DFT results

Compound  Symmetry  System  Functional  Energy of substitution [eV]
zinc-blende InSb  F-43m  Mg substituting for In, 1 in 16  PBEsol  -0.02